[r2SCAN] AlSiP3 [Pnma], (0 0 1) surface plane: γ_surf = 0.75 J/m2
[r²SCAN+rVV10] Ca3BiP [Pm-3m], (1 0 0) surface plane (remark: may be polar): γ_surf = 0.67 J/m2
[r²SCAN+U] Fe2Ti2O7 [C2/m], (110) surface: γ_surf = 0.95 J/m2
[r2SCAN] Sc2Ti2O7 [Fd-3m], (211) surface (remark: perhaps lowered by a distortion): γ_surf = 1.12 J/m2
[r2SCAN] Ti2SnC MAX phase, (10-10) surface plane: γ_surf = 1.56 J/m2
[PBEsol] Nb4CoSi [P4/mcc], (3 1 0) surface plane, spin polarisation off: γ_surf = 2.90 J/m2
[r2SCAN] WCoB [Pnma], (1 1 2) surface plane, spin polarisation off: γ_surf = 3.49 J/m2
[r2SCAN] BaSrO2 [R-3m], (10-14) surface plane: γ_surf = 0.47 J/m2